compound; case; functional; remark; result
hydrogenated amorphous silicon nitride (SiN:H) with 20% H (modelled as Si44N62H26); reaction Si-H + CH3OH → Si-OCH3 + H2 of one molecule with one Si-H bond, at one 1.47 Å bond picked as typical, with the attacked Si bonded to H at 1.47, N at 1.70, N at 1.73 and N at 1.78 Å, and the leaving H to 1 Si, with the molecule beside it, before it reacts; r²SCAN+rVV10; the glass is a bond-switching model; "Si–H distance (attacked atom to leaving atom) 1.47 angstrom; r(Si_attacked–O_molecule) 3.83 angstrom; distance between the O of the molecule and the transferred H 0.98 angstrom; r(H···H) between the transferring and leaving atoms 2.89 angstrom"
hydrogenated amorphous silicon carbide (a-SiC:H, 42 at.% H, Si40C44H60 cell); reaction Si-H + HCl → Si-Cl + H2 of one molecule with one Si-H bond, at one 1.49 Å bond picked for a low transition state, with the attacked Si bonded to 1 H and 3 C, and the leaving H to 1 Si, with the molecule beside it, before it reacts; r²SCAN+rVV10; the glass is a bond-switching model; "Si–H distance (attacked atom to leaving atom) 1.49 angstrom; r(Si_attacked–Cl_molecule) 3.60 angstrom; distance between the Cl of the molecule and the transferred H 1.32 angstrom; r(H···H) between the transferring and leaving atoms 3.37 angstrom"
hydrogenated amorphous silicon, with 10% H (modelled as H12Si108); reaction Si-H + H2 → Si-H + H2 of one molecule with one Si-H bond, at one 1.5 Å bond picked as typical, with the attacked Si bonded to H at 1.50, Si at 2.38, Si at 2.39 and Si at 2.41 Å, and the leaving H to 1 Si, with the molecule beside it, before it reacts; r²SCAN+rVV10; a learned potential made the glass; "Si–H distance (attacked atom to leaving atom) 1.50 angstrom; distance between the attacked Si and the attacking H of the molecule 3.42 angstrom; attacking hydrogen–transferred hydrogen separation 0.75 angstrom; r(H···H) between the transferring and leaving atoms 2.15 angstrom"